Calculated properties

crystal, space group, functional, result
InGaS2, P-6m2, PBE+D3(BJ), lattice constant a 3.733 Å; lattice constant c 15.83 Å
PtPdGeSi, Pmn21, MACE-MPA-0 (machine-learned potential), shear modulus (Hill average) 50.39 GPa; Young's modulus (Hill average) 135.3 GPa